First-principles data

La3YIr8 in R3m; r²SCAN; nearest neighbours (Ir–Ir) 2.68 Å; nearest neighbours (Y–Ir) 3.14 Å; nearest neighbours (La–Ir) 3.15 Å
Y6GaTe5 in C2/m, monoclinic; r2SCAN+rVV10; nearest neighbours (Y–Ga) 2.84 Å; nearest neighbours (Y–Te) 3.07 Å